Simulation summary

Compound & Space group & Case & Functional & Result \\
\hline
LaLuAg$_{2}$Cu$_{2}$Zn$_{6}$ & Imm2 & biaxially strained by -1.6% in the (010) plane & r²SCAN & longest distance from Lu to its first shell of neighbours 2.950 Å; strain normal to the (010) plane 1.159 % \\
fergusonite LuNbO$_{4}$ & C2/c & +1.6% axial strain in the [100] direction & r²SCAN & longest distance from Lu to its first shell of neighbours 2.362 Å; mean transverse strain -0.633 % \\
YLu$_{3}$Zr$_{2}$P$_{6}$ & Amm2 & biaxially strained by +1.5% in the (010) plane & r²SCAN & longest distance from Lu to its first shell of neighbours 2.822 Å; strain normal to the (010) plane -0.356 % \\
LuTaSe$_{4}$ & P2/c & -3% axial strain in the [010] direction & HSE06 & longest distance from Lu to its first shell of neighbours 3.021 Å; mean transverse strain 0.994 % \\